crystal & space group & system & functional & remark & result \\
\hline
CoNi₃ & No. 123 & (110) face, 3.5 Å slab & GGA-PBEsol & - & work function Φ 5.02 eV \\
NaAlH4 & I41/a & - & HISS & - & computed band gap E_g 6.36 eV \\
Sc₄SSe₅ & No. 12 & V_Sc× center (next to 1 S and 5 Se), 30 atoms/cell & LDA & - & density of states within about 0.4 eV of the Fermi energy 0.156 states/eV per atom \\
Zr2Ta3Si4 & P21/c & - & GGA-PBEsol & without LO-TO splitting & top zone-centre optical mode 463 cm-1 \\